Relaxed structures from a DFT study of these cases:
- Cu on Ga's site with added H near the interface of amorphous SiO2 on amorphous InGaZnO4
- Cu on Ga's site near the interface of amorphous SiO2 on amorphous InGaZnO4

They can include metastable forms and reference structures, such as a clean host or a free molecule. Learned potentials proposed many of the starting structures, and made any amorphous part.

A periodic cell (CuGa19HIn20O150Si35Zn20, charge +2, net moment 1 μB), relaxed in r2SCAN:
246
Lattice="11 0 0 0 11 0 0 0 26.3236" pbc="T T T"
O 6.874 4.532 0.02
Si 9.338 10.087 0.096
O 7.639 9.955 0.163
O 4.709 10.261 0.187
O 6.717 1.88 0.418
O 9.766 0.544 0.521
O 1.563 7.446 0.533
Zn 8.837 2.143 0.606
O 4.64 3.737 0.608
Zn 0.453 5.772 0.586
Ga 6.295 0.138 0.732
O 2.136 2.48 0.755
O 2.038 10.377 0.834
In 5.415 5.793 0.937
O 9.549 6.003 1.026
O 10.023 9.018 1.145
O 6.638 7.481 1.181
In 8.642 7.581 1.888
Ga 0.941 8.743 1.863
Zn 3.029 3.86 1.964
In 1.882 0.987 2.208
O 9.098 3.208 2.203
O 1.098 4.727 2.209
O 6.096 10.806 2.513
Zn 4.633 9.394 2.621
O 4.334 5.411 2.702
O 2.742 8.457 2.822
Ga 10.734 3.606 2.88
O 0.009 7.489 3.084
O 6.064 2.851 3.21
O 0.745 10.248 3.176
O 3.522 10.942 3.315
O 0.524 2.042 3.426
Zn 7.906 2.437 3.454
O 3.208 2.556 3.464
Zn 3.715 7.009 3.731
O 8.202 8.541 3.695
Ga 5.583 4.517 3.795
O 7.045 5.639 3.934
Zn 0.863 5.92 3.867
Zn 7.43 10.283 3.865
In 5.047 1.218 3.995
Ga 2.285 9.819 4.133
O 5.173 8.26 4.227
O 8.591 0.812 4.268
O 10.401 4.534 4.519
In 10.674 0.593 4.694
Zn 6.866 7.421 4.84
In 10.015 8.168 4.784
O 2.46 6.161 4.954
Ga 2.568 2.222 5.161
In 8.438 4.923 5.347
O 6.197 10.928 5.302
O 1.784 0.575 5.439
O 4.809 4.599 5.47
O 7.315 3.155 5.667
O 2.716 9.03 5.707
O 10.599 9.821 5.801
O 4.28 1.905 5.95
O 8.662 6.937 5.886
Zn 5.059 9.353 5.926
O 0.263 6.998 6.121
O 10.101 1.849 6.349
O 1.884 3.563 6.296
Zn 10.882 3.632 6.306
Ga 3.182 4.97 6.271
In 7.911 1.195 6.372
Ga 1.977 7.527 6.484
Ga 5.659 3.486 6.737
O 6.233 7.954 6.885
O 9.441 4.733 7.308
In 2.05 10.49 7.254
O 3.211 6.44 7.422
Ga 10.022 6.59 7.458
O 8.183 10.467 7.531
O 4.294 10.143 7.591
Ga 4.552 0.963 7.652
O 6.163 1.829 7.684
Zn 10.058 9.809 7.659
O 6.512 4.894 7.765
O 4.001 3.935 7.907
Ga 7.533 8.769 7.903
Zn 5.315 6.603 8.014
O 1.633 8.6 8.168
O 2.819 1.255 8.324
Zn 10.393 1.652 8.334
O 9.246 8.068 8.335
O 0.373 10.985 8.446
Ga 2.432 3.05 8.469
O 8.51 2.195 8.559
Ga 7.967 4.026 8.588
O 0.598 3.222 8.797
O 0.366 6.128 8.782
In 2.264 6.977 9.397
Ga 6.872 1.441 9.493
O 4.411 7.595 9.508
O 6.877 9.059 9.624
Ga 10.782 4.64 9.688
In 4.798 9.583 9.739
O 5.131 0.66 9.778
Zn 4.911 4.223 9.794
O 8.934 4.901 9.929
O 6.641 3.256 10.011
Zn 0.968 9.679 9.966
H 9.516 7.392 10.143
O 3.227 3.089 10.267
O 3.359 5.63 10.613
O 6.135 5.888 10.583
O 2.874 10.111 10.732
O 10.304 10.388 10.743
In 3.157 1.129 10.831
In 8.393 9.631 10.887
O 7.718 0.749 11.067
Cu 7.886 5.972 11.12
O 9.234 7.395 11.086
O 1.396 8.058 11.107
O 0.549 5.005 11.339
O 9.852 2.652 11.373
Ga 4.684 6.737 11.353
Zn 2.38 4.247 11.547
Ga 10.56 0.97 11.674
In 7.841 2.876 11.768
O 1.287 1.582 11.87
O 4.745 8.485 12.082
In 0.209 6.907 12.363
O 5.752 2.618 12.501
O 7.605 4.832 12.584
Zn 10.688 3.889 12.678
In 2.684 8.994 12.732
O 7.568 9.33 12.797
O 3.619 1.095 12.961
O 4.474 5.75 13.114
O 9.897 0.133 13.259
Zn 7.881 0.301 13.276
Si 5.088 1.462 13.49
O 2.363 4.178 13.476
O 2.133 6.909 13.456
O 10.355 8.474 13.53
O 5.948 0.107 13.604
O 10.172 5.582 13.636
Ga 5.733 9.162 13.569
In 5.943 4.394 13.827
O 1.324 10.269 13.761
In 1.82 1.86 13.91
O 8.195 2.165 13.867
Si 3.021 5.622 13.942
Zn 8.534 8.169 14.037
Si 10.765 9.972 14.037
O 10.847 2.677 14.161
O 4.029 9.254 14.51
O 5.131 2.578 14.687
O 6.636 7.898 14.663
Si 9.399 2.547 14.91
Si 9.733 5.454 15.194
O 9.02 4.034 15.458
O 6.332 5.315 15.537
O 3.373 5.626 15.517
O 8.64 6.667 15.491
O 10.145 10.003 15.55
O 2.397 1.915 15.805
Si 6.978 6.731 15.768
O 9.571 1.517 16.131
O 0.017 5.618 16.133
Si 4.021 9.662 16.109
O 5.296 10.644 16.267
O 2.695 10.43 16.609
O 7.802 10.684 16.589
Si 9.39 10.984 16.613
O 4.405 3.707 17.021
Si 3.542 5.064 17.037
Si 2.496 0.985 17.103
O 4.283 8.394 17.053
O 6.66 7.248 17.248
Si 6.419 0.164 17.3
O 6.272 1.775 17.409
O 2.046 4.824 17.623
Si 0.545 5.43 17.649
O 1.18 1.117 18.019
O 3.757 1.413 18.043
Si 4.936 2.524 17.977
O 4.36 6.066 18.018
Si 5.209 7.436 17.97
O 9.979 10.732 18.079
O 0.561 6.922 18.278
O 10.541 4.476 18.487
O 6.284 10.522 18.774
Si 10.936 0.715 18.952
O 10.026 2.008 19.299
O 5.319 3.123 19.428
O 5.615 8.06 19.408
Si 1.082 7.331 19.743
O 2.546 8.03 19.662
Si 10.308 3.519 19.778
Si 5.735 9.594 19.974
O 0.442 10.985 20.286
O 3.096 4.065 20.428
O 4.213 9.936 20.419
O 0.073 8.377 20.452
O 1.211 5.988 20.624
O 0.642 3.454 20.681
Si 4.67 3.876 20.69
O 9.089 4.07 20.711
O 5.268 5.37 20.9
Si 3.24 8.758 20.946
Si 1.727 4.545 21.116
Si 0.542 9.711 21.264
O 6.622 9.766 21.304
O 3.996 7.617 21.825
O 2.059 9.465 21.789
O 4.912 3.018 22.036
Si 4.997 6.387 22.131
Si 8.792 3.942 22.297
O 6.449 6.969 22.499
O 7.497 3.022 22.557
O 10.652 9.959 22.563
O 1.909 4.655 22.712
Si 6.629 10.361 22.833
O 5.97 0.836 22.892
O 8.874 8.052 22.879
Si 6.054 2.432 23.012
O 10.132 3.397 23.02
O 8.525 5.399 23.03
O 8.195 10.596 23.192
Si 7.85 6.873 23.253
O 4.368 5.509 23.37
Si 9.37 9.521 23.399
Si 2.91 5.008 23.916
O 5.933 9.383 23.897
O 5.738 2.887 24.541
Si 10.554 3.404 24.588
O 2.35 6.301 24.738
O 0.717 2.31 24.843
O 2.953 3.652 24.823
O 7.596 6.915 24.87
O 9.757 9.503 24.965
O 2.834 9.048 25.103
O 2.975 0.877 25.182
O 10.894 4.892 25.194
O 9.114 3.143 25.337
Si 2.224 2.328 25.455
In 6.179 8.423 25.649
In 8.707 5.242 25.656
Si 2.755 7.529 25.713
Si 3.128 10.427 25.94
Si 5.935 3.198 26.11
O 4.311 7.242 26.191

A periodic cell (CuGa19HIn20O150Si35Zn20, charge +3), relaxed in r2SCAN:
246
Lattice="11 0 0 0 11 0 0 0 26.3236" pbc="T T T"
O 6.889 4.548 0.008
Si 9.315 10.105 0.118
O 7.626 9.977 0.188
O 4.715 10.27 0.158
O 6.726 1.904 0.43
O 1.555 7.467 0.527
O 9.745 0.562 0.568
Zn 8.836 2.177 0.632
O 4.649 3.762 0.59
Zn 0.452 5.788 0.581
Ga 6.279 0.165 0.726
O 2.152 2.51 0.735
O 2.047 10.396 0.823
In 5.408 5.808 0.919
O 9.54 6.02 0.997
O 6.615 7.502 1.181
O 10.008 9.036 1.162
In 8.614 7.585 1.872
Ga 0.935 8.752 1.862
Zn 3.027 3.879 1.954
In 1.874 1.009 2.182
O 9.081 3.245 2.224
O 1.082 4.749 2.215
O 6.064 10.828 2.507
Zn 4.611 9.408 2.612
O 4.322 5.432 2.698
O 2.74 8.47 2.831
Ga 10.725 3.637 2.904
O 0.008 7.497 3.09
O 6.034 2.885 3.207
O 0.727 10.253 3.16
O 3.503 10.952 3.314
O 0.49 2.046 3.389
O 3.163 2.561 3.442
Zn 7.875 2.524 3.496
Zn 3.695 7.017 3.737
O 8.194 8.599 3.656
Ga 5.579 4.557 3.797
Zn 7.431 10.334 3.833
O 7.045 5.669 3.929
Zn 0.853 5.931 3.879
In 5.024 1.241 3.978
Ga 2.26 9.844 4.135
O 5.166 8.271 4.235
O 8.563 0.873 4.265
O 10.401 4.546 4.556
In 10.648 0.624 4.673
Zn 6.877 7.469 4.821
In 10.006 8.2 4.771
O 2.444 6.168 4.978
Ga 2.535 2.209 5.145
O 6.213 10.951 5.278
O 1.731 0.563 5.419
In 8.449 4.993 5.385
O 4.813 4.619 5.481
O 7.33 3.218 5.645
O 2.666 9.036 5.709
O 8.604 7.017 5.825
O 10.494 9.877 5.792
O 4.231 1.865 5.901
Zn 5.068 9.386 5.914
O 0.234 7.057 6.149
O 1.859 3.558 6.283
Ga 3.172 4.951 6.276
In 7.9 1.244 6.373
O 10.084 1.857 6.371
Zn 10.847 3.667 6.394
Ga 1.971 7.522 6.501
Ga 5.705 3.564 6.758
O 6.233 7.999 6.875
In 2.008 10.486 7.252
O 9.432 4.856 7.359
O 3.233 6.441 7.422
Ga 4.516 0.975 7.618
O 6.127 1.876 7.613
Ga 10.089 6.658 7.565
Zn 9.978 9.882 7.645
O 4.301 10.142 7.556
O 8.084 10.547 7.627
O 6.504 4.975 7.81
O 3.967 3.892 7.874
Zn 5.288 6.629 7.949
Ga 7.523 8.79 7.926
O 2.762 1.23 8.239
O 1.668 8.612 8.209
O 9.25 8.143 8.295
Zn 10.317 1.668 8.389
Ga 2.363 3.008 8.405
O 8.479 2.315 8.513
O 0.305 10.994 8.48
O 0.538 3.242 8.727
Ga 7.958 4.153 8.74
O 0.495 6.123 8.772
Ga 6.848 1.489 9.38
In 2.382 6.952 9.428
O 4.479 7.577 9.523
O 5.082 0.692 9.681
Ga 10.816 4.679 9.684
O 6.892 8.925 9.693
In 4.79 9.598 9.725
Zn 4.811 4.039 9.758
O 6.601 3.322 9.985
Zn 0.962 9.609 9.953
O 9.024 4.919 10.067
O 3.11 3.032 10.213
H 6.767 7.418 10.45
O 3.63 5.522 10.601
O 2.86 10.105 10.687
O 7.691 0.676 10.823
In 3.152 1.11 10.9
O 6.575 6.566 10.94
In 8.431 9.634 10.931
O 10.389 10.326 10.853
O 1.462 8.003 11.092
O 0.623 4.97 11.337
O 9.801 2.491 11.424
Zn 2.443 4.251 11.547
Ga 4.782 6.729 11.476
O 9.134 7.445 11.604
Cu 8.198 5.908 11.662
Ga 10.626 0.888 11.84
In 7.767 2.605 11.812
O 1.31 1.614 11.95
O 4.73 8.53 12.075
O 5.733 2.446 12.416
In 0.248 6.9 12.379
Zn 10.659 3.811 12.592
O 7.517 4.545 12.573
In 2.717 9.005 12.757
O 7.601 9.467 12.855
O 3.613 0.976 12.995
O 4.569 5.703 13.135
O 9.909 0.025 13.381
O 2.21 6.867 13.409
Si 5.079 1.434 13.537
O 2.462 4.153 13.476
O 10.157 5.506 13.571
Zn 8.557 7.931 13.601
Ga 5.75 9.162 13.57
O 5.954 0.081 13.716
O 10.461 8.382 13.71
Zn 7.922 0.174 13.831
O 1.366 10.227 13.764
In 5.894 4.15 13.931
Si 3.104 5.609 13.945
In 1.931 1.968 13.973
O 8.219 2.084 14.003
O 10.873 2.665 14.124
Si 10.84 9.897 14.159
O 6.651 7.703 14.368
O 4.069 9.196 14.543
O 4.958 2.47 14.759
Si 9.476 2.544 14.963
Si 9.761 5.451 15.164
O 8.659 6.651 15.385
O 9.086 4.027 15.488
O 6.398 5.238 15.518
O 3.428 5.632 15.519
Si 7.001 6.692 15.615
O 10.344 10.032 15.702
O 2.164 1.999 15.947
O 0.055 5.665 16.084
Si 4.04 9.664 16.122
O 9.73 1.55 16.2
O 5.365 10.57 16.298
O 7.88 10.784 16.423
O 2.725 10.497 16.528
Si 9.486 0.017 16.661
O 6.625 7.362 17.022
O 4.406 3.72 17.061
Si 3.579 5.09 17.052
O 4.208 8.423 17.12
Si 2.465 0.987 17.155
Si 6.503 0.172 17.255
O 6.292 1.771 17.39
O 2.071 4.909 17.626
Si 0.564 5.502 17.616
Si 5.255 7.468 17.9
O 3.769 1.412 18.027
Si 4.957 2.516 17.969
O 4.448 6.079 18
O 1.211 0.977 18.163
O 0.569 6.992 18.249
O 9.891 10.777 18.188
O 10.556 4.553 18.461
O 6.491 10.512 18.728
Si 10.888 0.74 19.047
O 10.036 2.092 19.285
O 5.764 8.056 19.324
O 5.348 3.087 19.434
O 2.599 8.081 19.594
Si 1.136 7.386 19.703
Si 10.323 3.603 19.757
Si 5.872 9.587 19.902
O 4.336 9.944 20.291
O 0.301 0.064 20.439
O 3.124 4.062 20.413
O 0.152 8.43 20.45
O 1.291 6.04 20.576
O 0.654 3.522 20.659
Si 4.697 3.869 20.678
O 9.114 4.155 20.712
O 5.294 5.366 20.881
Si 3.325 8.815 20.851
Si 1.764 4.59 21.083
Si 0.607 9.74 21.303
O 6.705 9.76 21.268
O 4.056 7.663 21.746
O 2.174 9.578 21.691
O 4.928 3.027 22.039
Si 5.022 6.412 22.084
Si 8.812 3.982 22.291
O 7.516 3.064 22.539
O 6.48 6.976 22.465
O 1.922 4.699 22.685
O 10.812 9.847 22.685
Si 6.73 10.38 22.782
O 6.055 0.847 22.854
O 8.907 8.056 22.896
Si 6.088 2.444 22.993
O 10.141 3.411 23.018
O 8.545 5.415 23.084
O 8.31 10.621 23.105
O 4.374 5.567 23.341
Si 7.857 6.899 23.256
Si 9.436 9.513 23.409
Si 2.926 5.04 23.887
O 6.055 9.41 23.87
O 5.769 2.88 24.532
Si 10.574 3.408 24.578
O 2.35 6.31 24.74
O 0.741 2.323 24.828
O 2.975 3.676 24.79
O 7.579 6.945 24.871
O 9.731 9.528 24.995
O 2.83 9.065 25.089
O 2.993 0.899 25.17
O 10.898 4.903 25.188
Si 2.251 2.355 25.432
O 9.148 3.144 25.358
In 8.707 5.262 25.608
In 6.17 8.451 25.636
Si 2.749 7.547 25.703
Si 3.129 10.445 25.921
Si 5.949 3.216 26.096
O 4.306 7.268 26.185

A periodic cell (CuGa19HIn20O150Si35Zn20, charge +3), relaxed in r2SCAN:
246
Lattice="11 0 0 0 11 0 0 0 26.3236" pbc="T T T"
Si 9.315 10.1 0.112
O 7.627 9.968 0.184
O 4.713 10.259 0.153
O 6.723 1.894 0.419
O 1.552 7.458 0.518
O 9.744 0.556 0.563
Zn 8.83 2.169 0.625
O 4.647 3.753 0.581
Zn 0.453 5.777 0.566
Ga 6.278 0.155 0.718
O 2.147 2.499 0.723
O 2.045 10.387 0.815
In 5.407 5.798 0.91
O 9.54 6.009 0.983
O 6.611 7.494 1.172
O 10.012 9.028 1.151
In 8.615 7.577 1.848
Zn 3.024 3.868 1.941
Ga 0.93 8.743 1.851
In 1.873 1.001 2.173
O 9.076 3.233 2.218
O 1.081 4.739 2.201
O 6.062 10.815 2.499
Zn 4.607 9.396 2.594
O 4.315 5.42 2.687
O 2.737 8.458 2.818
Ga 10.721 3.63 2.889
O 0.008 7.489 3.084
O 6.031 2.868 3.196
O 0.725 10.245 3.152
O 3.503 10.939 3.305
O 0.492 2.042 3.383
O 3.163 2.549 3.429
Zn 7.875 2.523 3.505
O 8.194 8.594 3.628
Zn 3.687 7.004 3.727
Ga 5.571 4.539 3.781
Zn 7.436 10.328 3.817
O 7.041 5.646 3.904
Zn 0.855 5.922 3.864
In 5.027 1.224 3.968
Ga 2.26 9.83 4.123
O 5.157 8.26 4.221
O 8.563 0.864 4.258
O 10.395 4.546 4.537
In 10.647 0.61 4.656
Zn 6.867 7.455 4.764
In 9.998 8.184 4.762
O 2.441 6.154 4.974
Ga 2.531 2.198 5.13
O 6.223 10.936 5.275
O 1.729 0.551 5.408
In 8.441 4.994 5.376
O 4.815 4.604 5.47
O 7.338 3.201 5.631
O 2.65 9.022 5.699
O 8.568 7.027 5.801
O 10.448 9.873 5.782
O 4.23 1.854 5.885
Zn 5.077 9.371 5.9
O 0.231 7.054 6.147
O 1.859 3.545 6.274
Ga 3.174 4.934 6.269
In 7.907 1.218 6.369
O 10.089 1.841 6.355
Zn 10.847 3.652 6.357
Ga 1.975 7.505 6.498
Ga 5.712 3.544 6.741
O 6.213 7.979 6.88
In 2.008 10.477 7.238
O 9.445 4.844 7.324
O 3.236 6.422 7.418
O 4.289 10.136 7.535
Ga 4.515 0.968 7.597
O 6.13 1.855 7.602
Ga 10.124 6.623 7.576
Zn 9.978 9.871 7.644
O 8.059 10.51 7.659
O 6.518 4.949 7.788
Ga 7.562 8.729 7.85
O 3.977 3.878 7.866
Zn 5.296 6.589 7.946
O 2.77 1.221 8.236
O 1.688 8.598 8.212
O 9.267 8.11 8.282
Zn 10.335 1.661 8.371
Ga 2.375 2.999 8.408
O 8.486 2.282 8.487
O 0.311 10.977 8.46
O 0.553 3.218 8.739
Ga 7.972 4.128 8.722
O 0.519 6.09 8.769
Ga 6.862 1.457 9.367
In 2.396 6.934 9.433
O 4.499 7.585 9.494
O 5.096 0.656 9.676
Ga 10.822 4.652 9.69
O 6.931 8.859 9.702
In 4.708 9.6 9.691
Zn 4.833 4.042 9.756
Zn 0.969 9.604 9.942
O 6.613 3.29 9.963
O 9.033 4.899 10.033
H 6.804 7.917 10.128
O 3.13 3.034 10.213
O 3.657 5.532 10.599
O 2.839 10.117 10.689
O 7.705 0.649 10.814
O 6.577 6.599 10.836
In 3.153 1.119 10.916
O 10.423 10.352 10.85
In 8.488 9.641 10.991
O 1.456 7.993 11.083
O 0.63 4.972 11.337
O 9.794 2.503 11.427
Zn 2.457 4.266 11.541
Ga 4.854 6.713 11.481
Cu 8.093 5.957 11.596
O 9.089 7.48 11.588
Ga 10.636 0.911 11.849
In 7.76 2.622 11.793
O 1.315 1.644 11.956
O 4.724 8.529 12.066
O 5.735 2.431 12.397
In 0.229 6.901 12.369
O 7.467 4.581 12.534
Zn 10.654 3.824 12.594
In 2.71 8.98 12.759
O 7.593 9.477 12.879
O 3.611 0.982 13.003
O 4.566 5.711 13.144
O 9.895 0.024 13.367
O 2.194 6.868 13.412
Si 5.08 1.44 13.533
O 2.464 4.16 13.472
O 10.152 5.514 13.57
Zn 8.537 7.915 13.602
Ga 5.737 9.162 13.567
O 5.947 0.082 13.729
O 10.442 8.382 13.697
O 1.354 10.216 13.741
Zn 7.91 0.188 13.849
In 5.893 4.158 13.929
Si 3.1 5.617 13.947
In 1.938 1.999 13.979
O 8.214 2.099 13.991
O 10.869 2.668 14.12
Si 10.83 9.895 14.145
O 6.633 7.696 14.362
O 4.061 9.191 14.541
O 4.962 2.48 14.75
Si 9.472 2.552 14.957
Si 9.757 5.46 15.159
O 8.649 6.657 15.381
O 9.082 4.035 15.483
O 6.394 5.235 15.527
O 3.418 5.637 15.521
Si 6.989 6.691 15.614
O 10.338 10.038 15.689
O 2.154 2.007 15.952
O 0.048 5.674 16.082
Si 4.03 9.662 16.12
O 9.719 1.554 16.192
O 5.358 10.562 16.298
O 7.873 10.787 16.409
O 2.716 10.501 16.519
Si 9.481 0.02 16.65
O 6.613 7.372 17.016
O 4.394 3.718 17.059
Si 3.571 5.09 17.052
O 4.191 8.421 17.12
Si 6.497 0.17 17.249
Si 2.457 0.989 17.152
O 6.284 1.769 17.382
O 2.063 4.91 17.626
Si 0.557 5.505 17.614
Si 5.244 7.469 17.896
O 3.764 1.408 18.025
Si 4.95 2.514 17.964
O 4.443 6.077 17.999
O 1.205 0.972 18.163
O 0.563 6.994 18.249
O 9.882 10.777 18.178
O 10.546 4.554 18.454
O 6.492 10.51 18.722
Si 10.879 0.737 19.041
O 10.028 2.091 19.277
O 5.756 8.056 19.32
O 5.346 3.085 19.427
O 2.595 8.081 19.592
Si 10.316 3.602 19.749
Si 1.134 7.385 19.702
Si 5.869 9.586 19.897
O 4.334 9.946 20.287
O 0.288 0.061 20.434
O 3.12 4.058 20.403
O 0.149 8.427 20.451
O 0.648 3.52 20.648
O 1.29 6.038 20.572
Si 4.693 3.867 20.67
O 9.108 4.154 20.704
Si 3.323 8.817 20.848
O 5.287 5.365 20.873
Si 1.76 4.585 21.074
Si 0.603 9.74 21.299
O 6.704 9.754 21.262
O 4.053 7.664 21.743
O 2.171 9.583 21.685
O 4.923 3.025 22.031
Si 5.017 6.41 22.078
Si 8.808 3.977 22.283
O 7.511 3.061 22.531
O 6.476 6.971 22.46
O 1.919 4.69 22.676
O 10.81 9.846 22.682
O 6.051 0.843 22.842
Si 6.727 10.376 22.776
O 8.904 8.052 22.889
Si 6.082 2.439 22.983
O 10.136 3.401 23.008
O 8.543 5.41 23.079
O 8.306 10.617 23.1
Si 7.854 6.894 23.249
O 4.368 5.563 23.333
Si 9.432 9.509 23.402
Si 2.922 5.031 23.879
O 6.05 9.408 23.865
O 5.763 2.872 24.523
Si 10.572 3.395 24.568
O 2.345 6.3 24.732
O 0.739 2.311 24.814
O 2.973 3.667 24.781
O 7.578 6.939 24.865
O 9.728 9.522 24.988
O 2.828 9.056 25.08
O 2.993 0.889 25.161
O 10.897 4.891 25.175
O 9.146 3.132 25.349
Si 2.249 2.345 25.421
In 8.705 5.25 25.595
In 6.166 8.443 25.628
Si 2.747 7.538 25.694
Si 3.127 10.436 25.912
Si 5.946 3.206 26.086
O 4.303 7.258 26.176
O 6.887 4.539 26.32

A periodic cell (CuGa19HIn20O150Si35Zn20, charge +3), relaxed in r2SCAN:
246
Lattice="11 0 0 0 11 0 0 0 26.3236" pbc="T T T"
O 6.876 4.529 0.029
Si 9.301 10.081 0.105
O 7.611 9.954 0.165
O 4.69 10.252 0.181
O 6.704 1.883 0.417
O 9.724 0.544 0.545
O 1.545 7.446 0.528
Zn 8.815 2.158 0.632
O 4.627 3.747 0.591
Zn 0.436 5.772 0.584
Ga 6.271 0.142 0.721
O 2.134 2.482 0.735
O 2.019 10.368 0.82
In 5.397 5.795 0.919
O 9.524 6.005 1.004
O 6.601 7.494 1.186
O 9.992 9.023 1.161
Zn 3.022 3.857 1.948
In 8.602 7.574 1.878
Ga 0.94 8.74 1.857
In 1.873 0.986 2.186
O 9.079 3.204 2.233
O 1.083 4.724 2.205
O 6.083 10.803 2.504
Zn 4.621 9.39 2.595
O 4.332 5.413 2.7
O 2.755 8.453 2.826
Ga 10.729 3.607 2.896
O 0.025 7.477 3.079
O 6.053 2.863 3.196
O 0.741 10.235 3.162
O 3.512 10.936 3.291
O 0.493 2.019 3.396
O 3.179 2.548 3.443
Zn 7.889 2.472 3.523
Zn 3.716 7.003 3.733
O 8.214 8.572 3.68
Ga 5.593 4.534 3.789
O 7.057 5.654 3.937
Zn 0.871 5.91 3.873
Zn 7.418 10.297 3.863
In 5.032 1.222 3.966
Ga 2.279 9.826 4.135
O 5.19 8.252 4.221
O 8.581 0.817 4.288
O 10.41 4.528 4.536
In 10.675 0.584 4.691
Zn 6.891 7.442 4.846
In 10.036 8.176 4.768
O 2.468 6.152 4.968
Ga 2.573 2.209 5.154
O 6.173 10.915 5.27
O 1.789 0.556 5.412
In 8.453 4.958 5.375
O 4.831 4.599 5.471
O 7.342 3.166 5.626
O 2.741 9.013 5.698
O 8.649 6.987 5.847
O 10.709 9.799 5.79
O 4.279 1.886 5.914
Zn 5.043 9.345 5.915
O 0.27 7.009 6.13
O 1.888 3.552 6.289
Ga 3.202 4.952 6.277
In 7.935 1.23 6.4
O 10.123 1.832 6.364
Zn 10.881 3.637 6.354
Ga 1.999 7.511 6.494
Ga 5.699 3.506 6.74
O 6.249 7.957 6.85
In 2.038 10.467 7.239
O 9.46 4.787 7.307
O 3.256 6.433 7.423
O 8.245 10.409 7.356
Ga 10.104 6.588 7.518
Ga 4.537 0.961 7.631
O 6.158 1.829 7.643
Zn 10.08 9.768 7.621
O 4.318 10.131 7.568
O 6.549 4.925 7.752
O 3.998 3.885 7.881
Ga 7.557 8.771 7.873
Zn 5.37 6.589 7.994
O 2.782 1.224 8.238
O 1.683 8.587 8.189
O 9.265 8.049 8.338
Zn 10.349 1.631 8.371
Ga 2.387 3.006 8.405
O 8.485 2.229 8.525
O 0.341 10.958 8.465
O 0.562 3.2 8.741
Ga 7.987 4.104 8.697
O 0.493 6.091 8.771
In 2.395 6.941 9.418
Ga 6.822 1.487 9.463
O 4.525 7.562 9.517
O 6.903 9.215 9.546
O 5.067 0.703 9.72
Ga 10.819 4.632 9.683
In 4.811 9.587 9.736
Zn 4.82 4.08 9.776
O 6.606 3.329 9.976
O 9.031 4.874 10.008
Zn 0.965 9.627 9.963
O 3.12 3.047 10.216
H 9.363 7.345 10.164
O 3.615 5.546 10.614
O 2.864 10.098 10.691
O 6.551 6.427 10.834
O 10.339 10.37 10.783
In 3.143 1.114 10.879
In 8.376 9.664 10.915
O 7.678 0.745 10.965
O 9.205 7.455 11.127
O 1.447 8.006 11.077
O 0.616 4.991 11.341
O 9.799 2.577 11.405
Zn 2.445 4.268 11.544
Ga 4.857 6.722 11.455
Cu 8.078 5.995 11.628
Ga 10.588 0.944 11.75
In 7.769 2.785 11.787
O 1.29 1.611 11.918
O 4.739 8.521 12.082
O 5.733 2.531 12.435
In 0.253 6.903 12.371
Zn 10.665 3.857 12.609
O 7.459 4.702 12.633
In 2.716 9 12.738
O 7.589 9.373 12.834
O 3.604 1.035 12.974
O 4.53 5.744 13.164
O 9.894 0.086 13.3
O 2.16 6.896 13.44
Zn 7.888 0.26 13.51
Si 5.075 1.47 13.518
O 2.428 4.18 13.476
O 5.944 0.1 13.629
O 10.07 5.58 13.554
O 10.356 8.425 13.56
Ga 5.725 9.181 13.581
O 1.326 10.202 13.737
In 1.902 1.983 13.939
O 8.204 2.139 13.92
In 5.827 4.191 13.957
Si 3.065 5.636 13.957
Zn 8.517 8.129 14.007
O 10.862 2.708 14.13
Si 10.783 9.923 14.065
O 4.031 9.238 14.528
O 6.61 7.839 14.592
O 4.963 2.467 14.774
Si 9.44 2.551 14.921
Si 9.709 5.459 15.158
O 9.037 4.031 15.462
O 6.336 5.264 15.55
O 3.373 5.645 15.536
O 8.612 6.657 15.471
O 10.189 9.982 15.586
Si 6.942 6.701 15.731
O 2.192 1.988 15.904
O 9.665 1.518 16.129
O 0.013 5.655 16.069
Si 4.017 9.681 16.115
O 5.318 10.622 16.278
O 7.825 10.742 16.518
O 2.693 10.486 16.556
Si 9.424 10.992 16.615
Si 2.462 1.001 17.138
O 4.388 3.744 17.066
Si 3.52 5.09 17.064
O 4.231 8.427 17.089
O 6.612 7.272 17.188
Si 6.445 0.183 17.28
O 6.279 1.789 17.406
O 2.011 4.859 17.615
Si 0.515 5.476 17.607
O 3.76 1.425 18.016
Si 4.942 2.536 17.97
O 4.333 6.098 18.04
Si 5.19 7.461 17.961
O 1.204 1.054 18.137
O 9.948 10.75 18.106
O 0.542 6.967 18.241
O 10.497 4.534 18.448
O 6.358 10.527 18.754
Si 10.886 0.735 18.998
O 9.998 2.062 19.263
O 5.322 3.103 19.437
O 5.647 8.073 19.39
O 2.546 8.079 19.613
Si 10.28 3.574 19.743
Si 1.089 7.368 19.702
Si 5.772 9.609 19.946
O 0.31 0.036 20.375
O 3.085 4.052 20.412
O 0.086 8.405 20.436
O 4.245 9.962 20.367
O 0.614 3.503 20.641
O 1.244 6.023 20.577
Si 4.66 3.873 20.681
O 9.074 4.118 20.704
O 5.248 5.373 20.882
Si 3.253 8.8 20.893
Si 1.721 4.572 21.079
Si 0.538 9.724 21.278
O 6.64 9.775 21.291
O 2.082 9.529 21.734
O 3.991 7.647 21.778
O 4.896 3.029 22.04
Si 4.974 6.405 22.097
Si 8.778 3.957 22.285
O 7.486 3.034 22.539
O 6.431 6.971 22.479
O 10.702 9.889 22.627
O 1.883 4.676 22.683
Si 6.649 10.373 22.814
O 5.984 0.844 22.886
O 8.857 8.044 22.891
Si 6.048 2.441 22.999
O 10.11 3.397 23.017
O 8.505 5.397 23.064
O 8.221 10.601 23.17
O 4.338 5.541 23.345
Si 7.818 6.877 23.251
Si 9.373 9.505 23.408
Si 2.889 5.014 23.886
O 5.955 9.397 23.884
O 5.741 2.896 24.533
Si 10.545 3.39 24.577
O 2.32 6.286 24.741
O 0.71 2.304 24.83
O 2.943 3.65 24.788
O 7.553 6.919 24.87
O 9.727 9.499 24.984
O 2.817 9.041 25.088
O 2.966 0.872 25.17
O 10.87 4.886 25.187
Si 2.223 2.328 25.432
O 9.12 3.129 25.359
In 8.688 5.247 25.617
In 6.146 8.429 25.637
Si 2.733 7.523 25.7
Si 3.109 10.42 25.923
Si 5.929 3.202 26.101
O 4.29 7.24 26.178
